Formula & Symmetry & Theory & DOS within ~0.2 eV of E$_{F}$ [states/eV per atom] \\
\hline
GaSc2B2P4N & Imm2 & mTASK & 0.102 \\